DFT results

When Ti diffusion along the Σ5 (310)[001] symmetric tilt grain boundary in fcc Ir is calculated with PBEsol (remark: the same calculation in r2SCAN missed its lab check), the migration energy of the Ti–vacancy pair on Ir sites along [001] is 1.68 eV, the migration energy of the Ti–vacancy pair on Ir sites along [1-30] is 2.05 eV and the Ti interstitial(cy) migration barrier along [001] is 0.98 eV.

We ran rev-vdW-DF2 on Al-terminated Ni2Al3(10-11) with an adlayer of AlF (1.21 nm² cell) (remark: not checked against measurements; lies above a mixture of thinner and denser layers in rev-vdW-DF2) and found that its E_ads per adsorbate at 2.5 nm⁻² (average, negative = bound) is -1.94 eV, its E_ads per adsorbate at 4.1 nm⁻² (average, negative = bound) is -1.84 eV and its E_ads per adsorbate at 6.6 nm⁻² (average, negative = bound) is -1.94 eV.

When a surface Hf atom (bonded to 6 O, and to N of the adsorbate; 1.1 Å below the adsorbate-free surface's top heavy atom; one of 2 alike) beside the adsorbed product of the step O-H* + Ta(NMe2)5 → O-Ta(NMe2)4* + HNMe2 on hydroxylated monoclinic HfO2(001) surface (7.6 bridging OH/nm²) (coverage 0.95 per nm²) is calculated with HSE06 ΔSCF on r2SCAN+rVV10 geometries (remark: its lab check passed, but had no case like this; its calibration, in a metal, may not carry over; the product may have lower forms; less sure for a transition metal in a compound), the binding energy E_b of the hafnium 4f7/2 level with respect to the vacuum level of the surface without adsorbates (calibrated to one measured line) is 21.18 eV.

We ran LAK on r2SCAN geometries on a Ga atom (bonded to 4 O; 3.97 Å from the defect) at interstitial H (charge +1; as a hydroxyl; nearest metals Ga at 2.3 Å, In at 2.6 Å, In at 2.8 Å, Ga at 3.1 Å and In at 3.2 Å) in amorphous In-Ga-Zn-O (In:Ga:Zn = 2:1:1) (remark: such values missed their lab check; a learned potential made the glass; includes a lasting rearrangement of the glass) and found that its gallium-71 quadrupolar coupling C_Q is 21.7 MHz.

We ran r2SCAN on HSE06 geometries on a scandium atom occupying a zirconium lattice site (Sc(Zr)) in monoclinic ZrO2 in P21/c (charge +1, spin 1, about C1 symmetry, nucleus: O with 2 Zr at 2.04 to 2.08 Å and 1 Sc at 2.17 Å, 2.57 Å from the atom with the most spin) (remark: a lower, rearranged state exists; in a test radical the isotropic part was over 25% off the all-electron value) and found that its isotropic part of the ¹⁷O hyperfine tensor is -10.6 MHz and its A_dip(¹⁷O) (A∥ = A_iso + 2A_dip) is -9.64 MHz.

When a 4-atom Nb cluster on θ-TaN(0001), with a full layer of NH in the places of the next N (lowest flat-lying form) is calculated with PBEsol (remark: an idealized termination), the shortest Nb-Nb internuclear distance in the cluster is 2.36 Å, the distance to the nearest surface N atom is 2.09 Å, the sum of the Bader charges of the cluster atoms is 1.96 e, the net spin magnetization of the cluster by Hirshfeld partitioning is 0.8 Bohr magnetons and the cluster adhesion energy referenced to the unrelaxed gas-phase cluster in its supported shape (positive means bound) is 4.63 eV.

When a Ge dangling bond (backed by two Ge and one Si) with P in place of the Ge near the interface of SiO2 on relaxed Si0.25Ge0.75(001) (0.5 Å into the Si0.25Ge0.75 from interface 2) is calculated with HSE06 (remark: one site in one model; not checked against measurements), the passivation reaction energy (negative if exothermic) exchanging atoms with black P and Ge (Fermi level at mid-gap of Si0.25Ge0.75) is -0.91 eV.

When the V_Si–P complex in WSi2 in I4/mmm (P next to 5 W and 9 Si, including the vacancy's formation, P taken from PH3 with release of H2, removed Si referred to the pure element) is calculated with PBEsol on rescaled r2SCAN geometries (remark: not checked against measurements; vacancy energies converge slowly with the cell's size in this crystal), the dissolution energy neglecting zero-point vibrations is 0.31 eV and the energy of solution corrected for zero-point vibrations using r2SCAN frequencies is 0.13 eV.

When the band of the O-H stretch of OH bonded to Ga and In (one mode per cell) at the reacting site before the step O-H* + Si(OEt)4 → O-Si(OEt)3* + EtOH on a-InGaZnO4 (6.9 OH/nm²) (1.2 nm² cell) is calculated with r2SCAN+rVV10 (remark: such values missed their lab check in r2SCAN+rVV10; one small patch, and a learned potential made the glass), the harmonic frequency is 3772 cm-1, the anharmonic frequency (Morse estimate) is 3586 cm-1 and the harmonic wavenumber with deuterium substituted for hydrogen is 2746 cm-1.

When brittle cleavage parallel to the (10-10) crystallographic plane of IrAl3 in P63/mmc (Na3As-type structure, a cut that shares one atomic plane's atoms between the two sides, with Al outermost on both sides) is calculated with r2SCAN (remark: not checked against measurements; this cut was chosen for its relaxed work, and a flat one may break fewer bonds), the sum of the unrelaxed surface energies of the two cleavage faces (γ_1 + γ_2) is 2.63 J/m², the critical cleavage stress σ_c for rigid separation is 20.7 GPa, the opening displacement at peak traction is 0.45 Å and the ideal work of separation per severed bond (no relaxation) is 0.34 eV.

We ran r2SCAN with semicore states on an O atom (bonded to 2 In, 1 Ga and 1 Zn at 1.92 to 2.54 Å) in amorphous In-Ga-Zn oxide (In:Ga:Zn = 1:2:1) (defect-free, quenched sample 7) (remark: such values missed their lab check; a learned potential made the glass) and found that its oxygen-17 quadrupolar coupling C_Q is -2.64 MHz.

We ran optB86b-vdW on r2SCAN geometries on Re on Al's site in Ti2AlN in P63/mmc (remark: not checked against measurements) and found that its dissolution energy of Re with elemental bulk Re and Al as reference states is 1.18 eV.